Calculations on Li on Zn's site in 15R-ZnS in R3m with derived from HSE06, and from the study of a defect (r2SCAN, against HSE06's band edges, with one trapped carrier's self-interaction removed) yield an energy separation between the dopant's acceptor level and the closer band edge of 0.44 eV.